DFT results

| formula | symmetry | functional | remark | energy relative to the composition-weighted average of In2GaSb3 and In2GaP3 in their C2/m forms [meV per atom] |
|---|---|---|---|---|
| In4Ga2SbP5 | C2/m, no. 12 | PET-OMat-S (machine-learned potential) | doubtful | 11.25 |